Simulation summary

formula; case; theory; remark; energy relative to the polar phase [meV per 4-atom cell]
an SnS-type monolayer of SnSe; at -2% strain along the armchair axis with the other axis held, in a form that is relaxed from a start with the two planes slid opposite ways, and the metals close together between the chalcogens, on the polar form's lattice; PBEsol; "not checked against measurements; it has no polar well"; 354.93
single-layer SnS-type Pb2SeTe with upper Pb/Se and lower Pb/Te atoms; in a form with no polar shift, on its own relaxed lattice; LDA; "not checked against measurements; it has no polar well"; 0.02